DFT results

formula  space group  case  theory  result
NiSi2  Fm-3m  -1.5% biaxial strain in the (111) plane  DFT-PBE  calculated E_g 0.00 eV
Co3Ti3GeSi2  No. 189  P = 6 GPa  DFT-PBEsol  lattice parameter a 5.916 Å; unit cell dimension c 3.703 Å; crystallographic density D_x 6.647 g/cc; average nearest-neighbor distance ⟨d_NN⟩ 2.371 Å; minimum first-shell distance around Co 2.271 Å; longest Co–X distance (X = first-shell neighbor) 2.924 Å